LAK on r2SCAN geometries gives an O atom (bonded to 1 In and 2 Ga; 3.20 Å from the defect) at interstitial H (charge -1; as H on metal; nearest metals Ga at 1.5 Å, In at 3.0 Å, Ga at 3.2 Å, Ga at 3.4 Å and Ga at 3.5 Å) in amorphous InGaZnO4 of low density (4.75 g/cm³) (remark: such values missed their lab check; a learned potential made the glass; usually not the lowest form at this charge) a ¹⁷O NMR quadrupolar coupling parameter C_Q of 4.63 MHz. r2SCAN with semicore states predicts that an O atom (bonded to 2 Ga and 1 Zn at 1.82 to 2.00 Å) in In-Ga-Zn oxide (amorphous, 2:3:1 metal atomic ratio) (undefected host, quenched structure no. 2) (remark: such values missed their lab check; a learned potential made the glass) has a ¹⁷O NMR quadrupolar coupling parameter C_Q of 6.44 MHz. DFT-r2SCAN gives an O atom (bonded to 4 In; 3.06 Å from the defect) at an O vacancy holding one H (charge +1; as H on metal; the missing O was bonded to 4 In; nearest metals In at 2.1 Å, In at 2.2 Å, In at 2.6 Å, In at 3.0 Å and In at 3.5 Å) in non-crystalline In-Zn oxide of metal composition In:Zn = 2:1 (remark: such values missed their lab check; a learned potential made the glass) a ¹⁷O NMR quadrupolar coupling parameter C_Q of -2.13 MHz and an EFG tensor asymmetry of 0.50. DFT-r2SCAN gives an O atom (bonded to 2 In and 1 Ga at 1.85 to 2.13 Å) in In-Ga-Zn oxide (amorphous, 2:1:1 metal atomic ratio) (undefected host, quenched structure no. 2) (remark: such values missed their lab check; a learned potential made the glass) a ¹⁷O NMR quadrupolar coupling parameter C_Q of 3.57 MHz and an EFG tensor asymmetry of 0.57. LAK on r2SCAN geometries predicts that an O atom (bonded to 2 In and 2 Zn; 3.74 Å from the defect) at an O vacancy holding one H (charge -1; as H on metal; the missing O was bonded to 1 Ga and 2 Zn; nearest metals In at 1.6 Å, In at 1.8 Å, Zn at 1.9 Å, Zn at 3.5 Å and In at 3.6 Å) in In-Ga-Zn oxide (amorphous, 5:1:3 metal atomic ratio) (remark: such values missed their lab check; a learned potential made the glass; it may ionize in a larger cell; metals trap two of the electrons, and in HSE06 such forms are almost never as stable as charge +1) has a ¹⁷O NMR quadrupolar coupling parameter C_Q of -1.62 MHz. LAK on r2SCAN geometries gives an O atom (bonded to 2 In and 1 Ga at 1.85 to 2.17 Å) in non-crystalline In-Ga oxide of metal composition In:Ga = 3:1 (undefected host, quenched structure no. 1) (remark: such values missed their lab check; a learned potential made the glass) a ¹⁷O NMR quadrupolar coupling parameter C_Q of 4.02 MHz. DFT-r2SCAN gives an O atom (bonded to 3 In; 3.46 Å from the defect) at an O vacancy holding one H (charge +1; as H on metal; the missing O was bonded to 3 In and 1 Zn; nearest metals In at 2.1 Å, In at 2.2 Å, Zn at 2.4 Å, In at 2.8 Å and In at 3.4 Å) in In-Ga-Zn oxide (amorphous, 10:1:1 metal atomic ratio) (remark: such values missed their lab check; a learned potential made the glass; the sign means little, as η is near 1) a ¹⁷O NMR quadrupolar coupling parameter C_Q of -2.48 MHz and an EFG tensor asymmetry of 0.93. DFT-r2SCAN predicts that an O atom (bonded to 1 In, 1 Ga and 1 Zn; 3.35 Å from the defect) at interstitial H (charge -1; as a hydroxyl; nearest metals Ga at 2.4 Å, In at 2.6 Å, In at 2.7 Å, Zn at 3.3 Å and In at 3.6 Å) in In-Ga-Zn oxide (amorphous, 3:1:2 metal atomic ratio) (remark: such values missed their lab check; a learned potential made the glass; it may ionize in a larger cell; metals trap two of the electrons, and in HSE06 such forms are almost never as stable as charge +1) has a ¹⁷O NMR quadrupolar coupling parameter C_Q of 5.02 MHz and an EFG tensor asymmetry of 0.61. LAK on r2SCAN geometries predicts that an O atom (bonded to 3 In; 2.45 Å from the defect) at an O vacancy (charge 0; the missing O was bonded to 3 In and 1 Ga; nearest metals Ga at 1.7 Å, In at 2.0 Å, In at 2.5 Å, In at 2.7 Å and In at 3.2 Å) in non-crystalline In-Ga oxide of metal composition In:Ga = 1:1 (remark: such values missed their lab check; a learned potential made the glass; it may ionize in a larger cell) has a ¹⁷O NMR quadrupolar coupling parameter C_Q of 4.38 MHz. HSE06 on r2SCAN geometries predicts that an O atom (bonded to 2 In and 1 Ga; 1.99 Å from the defect) at an O vacancy (charge +2; the missing O was bonded to 4 In; nearest metals In at 2.0 Å, In at 2.2 Å, In at 2.5 Å, Ga at 3.2 Å and In at 3.5 Å) in amorphous In-Ga oxide (In:Ga = 1:2) (remark: such values missed their lab check; a learned potential made the glass; includes a lasting rearrangement of the glass) has a ¹⁷O NMR quadrupolar coupling parameter C_Q of 5.03 MHz. LAK on r2SCAN geometries gives an O atom (bonded to 2 In and 1 Ga; to 1 In, 1 Ga and 1 Zn without the defect; 1.53 Å from the defect) at interstitial H (charge -1; as a hydroxyl; nearest metals Zn at 2.4 Å, Ga at 2.5 Å, In at 2.7 Å, In at 2.7 Å and In at 2.7 Å) in amorphous In-Ga-Zn oxide (In:Ga:Zn = 2:1:3) (remark: such values missed their lab check; a learned potential made the glass; metals trap two of the electrons, and in HSE06 such forms are almost never as stable as charge +1; includes a lasting rearrangement of the glass) a ¹⁷O NMR quadrupolar coupling parameter C_Q of 3.57 MHz. DFT-r2SCAN predicts that an O atom (bonded to 3 Ga; 2.56 Å from the defect) at an O vacancy holding one H (charge -1; as H on metal; the missing O was bonded to 3 Ga; nearest metals Ga at 1.9 Å, Ga at 2.0 Å, Ga at 2.6 Å, Ga at 3.2 Å and Ga at 3.4 Å) in non-crystalline In-Ga oxide of metal composition In:Ga = 1:5 (remark: such values missed their lab check; a learned potential made the glass; metals trap two of the electrons, and in HSE06 such forms are almost never as stable as charge +1) has a ¹⁷O NMR quadrupolar coupling parameter C_Q of 4.89 MHz and an EFG tensor asymmetry of 0.63. r2SCAN with semicore states predicts that an O atom (bonded to 3 Ga at 1.86 to 1.96 Å) in amorphous Ga2O3 (undefected host, quenched structure no. 4) (remark: such values missed their lab check; a learned potential made the glass) has a ¹⁷O NMR quadrupolar coupling parameter C_Q of 5.71 MHz. LAK on r2SCAN geometries gives an O atom (bonded to 2 In and 1 Ga; to 2 In, 1 Ga and 1 Zn without the defect; 2.97 Å from the defect) at an O vacancy (charge +2; the missing O was bonded to 2 Ga and 1 Zn; nearest metals Zn at 2.1 Å, Ga at 2.3 Å, Ga at 2.8 Å, Zn at 3.1 Å and In at 3.1 Å) in amorphous In-Ga-Zn oxide (In:Ga:Zn = 2:1:2) (remark: such values missed their lab check; a learned potential made the glass) a ¹⁷O NMR quadrupolar coupling parameter C_Q of -3.68 MHz. LAK on r2SCAN geometries gives an O atom (bonded to 2 In and 1 Ga; 2.61 Å from the defect) at an O vacancy holding two H (charge 0; as two H on metals; the missing O was bonded to 3 In and 1 Ga; nearest metals In at 2.2 Å, In at 2.2 Å, In at 2.2 Å, Ga at 2.3 Å and In at 3.1 Å) in amorphous In-Ga-Zn oxide (In:Ga:Zn = 4:1:1) (remark: such values missed their lab check; a learned potential made the glass) a ¹⁷O NMR quadrupolar coupling parameter C_Q of 4.48 MHz. DFT-r2SCAN gives an O atom (bonded to 2 Ga and 2 Zn; 2.68 Å from the defect) at an O vacancy (charge 0; the missing O was bonded to 3 Ga; nearest metals Ga at 1.5 Å, Ga at 1.7 Å, Ga at 2.7 Å, Zn at 3.1 Å and Zn at 3.2 Å) in non-crystalline Ga-Zn oxide of metal composition Ga:Zn = 1:1 (remark: such values missed their lab check; a learned potential made the glass) a ¹⁷O NMR quadrupolar coupling parameter C_Q of -1.77 MHz and an EFG tensor asymmetry of 0.86. DFT-r2SCAN gives an O atom (bonded to 1 In and 2 Ga; 3.25 Å from the defect) at an O vacancy (charge +2; the missing O was bonded to 2 In and 1 Ga; nearest metals Ga at 2.0 Å, Ga at 2.4 Å, In at 2.4 Å, In at 3.0 Å and Ga at 3.0 Å) in In-Ga-Zn oxide (amorphous, 1:3:2 metal atomic ratio) (remark: such values missed their lab check; a learned potential made the glass; includes a lasting rearrangement of the glass) a ¹⁷O NMR quadrupolar coupling parameter C_Q of 5.82 MHz and an EFG tensor asymmetry of 0.10. DFT-r2SCAN predicts that an O atom (bonded to 3 In; 3.80 Å from the defect) at an O vacancy (charge +2; the missing O was bonded to 3 In; nearest metals In at 2.1 Å, In at 2.2 Å, In at 2.3 Å, In at 3.2 Å and In at 3.3 Å) in In-Ga-Zn oxide (amorphous, 3:1:1 metal atomic ratio) (remark: such values missed their lab check; a learned potential made the glass) has a ¹⁷O NMR quadrupolar coupling parameter C_Q of 5.48 MHz and an EFG tensor asymmetry of 0.44. r2SCAN with semicore states predicts that an O atom (bonded to 4 In at 2.16 to 2.34 Å) in non-crystalline In-Zn oxide of metal composition In:Zn = 5:1 (undefected host, quenched structure no. 1) (remark: such values missed their lab check; a learned potential made the glass) has a ¹⁷O NMR quadrupolar coupling parameter C_Q of 1.02 MHz. LAK on r2SCAN geometries predicts that an O atom (bonded to 2 In and 2 Zn; 3.20 Å from the defect) at an O vacancy (charge +2; the missing O was bonded to 1 In and 3 Zn; nearest metals Zn at 2.0 Å, In at 2.3 Å, Zn at 2.4 Å, Zn at 2.5 Å and In at 3.6 Å) in amorphous In-Ga-Zn oxide (In:Ga:Zn = 5:1:6) (remark: such values missed their lab check; a learned potential made the glass) has a ¹⁷O NMR quadrupolar coupling parameter C_Q of -1.43 MHz. HSE06 on r2SCAN geometries predicts that an O atom (bonded to 2 Ga and 1 Zn; 2.75 Å from the defect) at interstitial H (charge -1; as H on metal; nearest metals Ga at 1.6 Å, Zn at 2.1 Å, Ga at 2.6 Å, Zn at 2.7 Å and Ga at 3.1 Å) in In-Ga-Zn oxide (amorphous, 1:1:2 metal atomic ratio) (remark: such values missed their lab check; a learned potential made the glass; usually not the lowest form at this charge) has a ¹⁷O NMR quadrupolar coupling parameter C_Q of 5.27 MHz. LAK on r2SCAN geometries gives an O atom (bonded to 1 In and 2 Ga; 3.68 Å from the defect) at an O vacancy holding one H (charge -1; as H on metal; the missing O was bonded to 3 Ga; nearest metals Ga at 1.4 Å, Zn at 2.0 Å, Ga at 2.3 Å, Zn at 3.0 Å and Ga at 3.2 Å) in amorphous In-Ga-Zn oxide (In:Ga:Zn = 1:2:1) (remark: such values missed their lab check; a learned potential made the glass; metals trap two of the electrons, and in HSE06 such forms are almost never as stable as charge +1) a ¹⁷O NMR quadrupolar coupling parameter C_Q of 5.30 MHz. DFT-r2SCAN predicts that an O atom (bonded to 4 Zn; 3.06 Å from the defect) at interstitial H (charge -1; as a hydroxyl; nearest metals Zn at 2.4 Å, Zn at 2.5 Å, Zn at 2.5 Å, Zn at 2.6 Å and Zn at 2.7 Å) in non-crystalline In-Zn oxide of metal composition In:Zn = 1:5 (remark: such values missed their lab check; a learned potential made the glass; metals trap two of the electrons, and in HSE06 such forms are almost never as stable as charge +1; includes a lasting rearrangement of the glass) has a ¹⁷O NMR quadrupolar coupling parameter C_Q of 1.01 MHz and an EFG tensor asymmetry of 0.82. DFT-r2SCAN predicts that an O atom (bonded to 2 In, 1 Ga and 1 Zn; 3.63 Å from the defect) at interstitial H (charge +1; as a hydroxyl; nearest metals Ga at 2.4 Å, In at 2.7 Å, Ga at 2.8 Å, In at 2.8 Å and In at 2.8 Å) in In-Ga-Zn oxide (amorphous, 4:2:3 metal atomic ratio) (remark: such values missed their lab check; a learned potential made the glass) has a ¹⁷O NMR quadrupolar coupling parameter C_Q of 3.68 MHz and an EFG tensor asymmetry of 0.66.